DFT results

Cs$_2$Na$_2$SnSi$_{11}$As$_{10}$P$_2$ (P1); G0W0 with spin-orbit coupling; calculated E$_{gap}$: 2.02 eV